β-Si3N4(0001) with 6.0 NH2 and 6.0 NH per nm², reaction N-Hf(NH2)2(NEtMe)* + NH3 → N-Hf(NH2)3* + HNEtMe (co-reactant's ligand exchange; following N-H* + Hf(NEtMe)4 → N-Hf(NEtMe)3* + HNEtMe and then N-Hf(NEtMe)3* + NH3 → N-Hf(NH2)(NEtMe)2* + HNEtMe and then N-Hf(NH2)(NEtMe)2* + NH3 → N-Hf(NH2)2(NEtMe)* + HNEtMe; the grafted Hf is bonded to one NH and one NH2 of the surface), 1.50 nm² cell by ωB97M-V//r2SCAN+rVV10 (remark: not checked against measurements) -> adsorption energy before reaction (negative if bound) -0.56 eV, reaction energy (from the separated reactants to the separated products) 0.32 eV, reaction energy (from the separated reactants to the separated products, at the best site found) 0.18 eV, reaction energy (from the separated reactants to the adsorbed products, before desorption) -0.17 eV, desorption energy of the gaseous product 0.49 eV
the gas-phase dissociative electron attachment e⁻ + NbI2 → NbI⁻ + I by PBE0-D3(BJ)//ωB97X-D3(BJ) (remark: not checked against measurements; a ground state's spin is unsure) -> thermochemical threshold energy at 0 K 2.14 eV
amorphous InGaZnO₄ generated with a cooling rate of 3 K/ps, Zn atom (bonded to 4 O; 2.90 Å from the defect) at interstitial H (charge +1; as a hydroxyl; nearest metals Zn at 2.4 Å, In at 2.7 Å, Zn at 2.9 Å, Ga at 3.0 Å and Zn at 3.0 Å) by LAK on r2SCAN geometries (remark: such values missed their lab check; a learned potential made the glass; includes a lasting rearrangement of the glass) -> quadrupole coupling C_Q of ⁶⁷Zn 15.9 MHz
fluorinated α-Al2O3(0001), with 10.2 F per nm², reaction Al(HCOO)2* + F* + HCOOH(g) → Al(HCOO)3* + HF(g) at a top Al atom (originally bonded to 3 F and 3 O), in a rebuilt form of the surface, 1.37 nm² cell by r2SCAN+rVV10 (remark: not checked against measurements; the starting site has a lower form; the surface has many rebuilt forms, and lower ones may exist) -> reaction energy of the ligand's uptake 0.38 eV
germanium (Ge), lithium substitutional (Li_Ge), charge -3, Li relaxed off the site, like an interstitial beside a vacancy, no free-carrier scattering, 1e20 defects/cm³ by HSE06 (partly with r2SCAN force constants) + T-matrix and Boltzmann transport (remark: the same calculation in r2SCAN missed its lab check on dopants that give free carriers; rough, as its electronic state depends on the k-points; rough, as an atom is too loosely held to be harmonic) -> mean phonon-defect scattering rate from the mass change alone (0.5 THz) 0.0083 ns⁻¹, mean phonon-defect scattering rate from the mass change alone (1 THz) 0.13 ns⁻¹, mean phonon-defect scattering rate from the mass change alone (1.5 THz) 0.73 ns⁻¹, mean phonon-defect scattering rate from the mass change alone (2 THz) 4.1 ns⁻¹, mean phonon-defect scattering rate from the mass change alone (3 THz) 29 ns⁻¹, mean phonon-defect scattering rate from the mass change alone (4 THz) 56 ns⁻¹
SiO₂ glass, one Ne atom, at one cell's bottleneck, in a ring of 9 Si and 9 O atoms, centred 2.22 Å from the nearest atom of the undisturbed glass, closest contact Ne to O 2.41 Å, at the transition state by r2SCAN+rVV10 (remark: a learned potential made the glass) -> harmonic wavenumber of the guest with the glass held still (highest mode) 280 cm-1, harmonic wavenumber of the guest with the glass held still (2nd highest mode) 130 cm-1
bare (110) face of tungsten, reaction Ta(NtBu)(NMe2)3 → Ta(NtBu)(NMe2)2* + NMe2* (Ta(NtBu)(NMe2)3 = (tert-butylimido)tris(dimethylamido)tantalum) at a full inhibitor layer of butanethiol (bound by BuSH → C4H9* + S* + ½ H2; 2.7 per nm²), less one molecule per cell,, 1.48 nm² cell by optB88-vdW//r2SCAN+rVV10 (remark: not checked against measurements; a higher saddle may lie on the way; the inhibitors move aside, over an unknown barrier) -> transition-state energy (relative to the separated reactants) -1.06 eV, activation barrier (from the adsorbed state) -0.05 eV, shift of the transition-state energy by the inhibitor (inhibited less uninhibited surface, each at its best site) 2.66 eV
ZrIn3 in I4/mmm, r2SCAN structure by r2SCAN + SOC -> product ρλ of resistivity and mean free path (constant mean free path, along a) 18.7 ×10⁻¹⁶ Ω m², product ρλ of resistivity and mean free path (constant mean free path, along c) 40.8 ×10⁻¹⁶ Ω m², product ρλ of resistivity and mean free path (constant mean free path, from the conductivity's mean over directions) 22.8 ×10⁻¹⁶ Ω m²